Calculated properties

hexagonal close-packed Al, +3% shear, axes [1$\bar{1}$00] and [11$\bar{2}$0] | GGA-PBEsol | energy relative to the unstrained cell: 1.201 meV/atom | shear stress: 0.978 GPa
Ca$_{3}$NbCAs$_{2}$ (P$\bar{6}$m2) | GGA-PBE | formation energy: -0.37 eV per atom